{"formula": "intermediate of the gas-phase ligand exchange Ru(CH3)Cp(CO)2 + Al(CH3)3 → Ru(CH3)2(CO)2 + Al(CH3)2Cp", "case": "singlet state, old and new bonds both present", "xc": "ωB97X-D3(BJ)", "Ru–C distance (bond broken in the reaction) [Å]": 2.53, "MBO of the Ru–C bond that breaks in the reaction": 0.56, "Al–C distance (bond broken in the reaction) [Å]": 2.05, "MBO of the Al–C bond that breaks in the reaction": 0.70, "d(Ru–C) for the bond formed by the reaction [Å]": 2.33, "MBO of the Ru–C bond that forms in the reaction": 0.41}
{"formula": "the reactant complex of the gas-phase reaction Ru(C2H5)Cp(CO)2 + Si(CH3)(OSiH3)3 → Ru(C2H5)(CH3)(CO)2 + Si(OSiH3)3(cyclo[CHCHCHCHCH])", "case": "singlet; second reactant: a molecular model of a methyl; surface modeled: a low-k organosilicate", "xc": "ωB97X-D3(BJ)", "Ru–C distance (bond broken in the reaction) [Å]": 2.25, "MBO of the Ru–C bond that breaks in the reaction": 1.85, "Si–C distance (bond broken in the reaction) [Å]": 1.84, "MBO of the Si–C bond that breaks in the reaction": 1.23, "d(Ru–C) for the bond formed by the reaction [Å]": 4.83, "MBO of the Ru–C bond that forms in the reaction": 0.00}
{"formula": "gas-phase reaction Ru(dmpd)2 + Si(OH)(NH2)3 → Ru(OSi(NH2)3)(dmpd) + Hdmpd", "case": "second reactant: a molecular model of a silanol on nitride; surface modeled: silicon nitride; Hdmpd: 2,4-dimethyl-1,3-pentadiene, dmpd: 2,4-dimethylpentadienyl", "xc": "ωB97X-D3(BJ)", "reacting Ru-C bond length in reactant 1 [Å]": 2.15, "Mayer bond order (MBO) of the reactive Ru–C bond in the first reactant": 2.79, "Hirshfeld atomic charge on ruthenium in reactant 1 [e]": 0.38, "H–O interatomic distance for the bond undergoing reaction in the second reactant [Å]": 0.96, "Mayer bond order of the reacting H-O bond in the second reactant": 0.94}